Q: What does DFT-r2SCAN give for CaCu2Au4 [#139]?
A: The stiffness matrix element C11 is 139 GPa, the stiffness matrix element C12 is 109 GPa, the stiffness matrix element C13 is 81.5 GPa, the stiffness matrix element C33 is 205 GPa, the stiffness matrix element C44 is 15.4 GPa and the stiffness matrix element C66 is 30.0 GPa.

Q: What does DFT-r2SCAN give for Hf3Zr3GeSb2 [P-62m] (remark: metallic, and in good metals electrons carry most of the heat)?
A: The B/G ratio is 1.88, the longitudinal elastic wave velocity (vl) is 4.74 km s⁻¹, the transverse elastic wave velocity vt is 2.64 km s⁻¹, the Debye sound velocity vD is 2.94 km s⁻¹, the Debye temperature is 316 K and the κL,min is 0.72 W m-1 K-1.

Task: estimate the r2SCAN with spin–orbit coupling result for K2Ti(BO3)2 [#166].
Answer: electronic band gap at the r2SCAN+SOC level 2.32 eV

Q: What does DFT-r2SCAN give for ScZr [#62]?
A: The density of electronic states at εF is 1.06 per eV per atom.